DFT results

Crystal & Space group & Functional & Formation energy [eV atom⁻¹] \\
\hline
Hf$_{2}$Si$_{4}$TiZr & Pm, monoclinic & SevenNet-0 (machine-learned potential) & -0.85 \\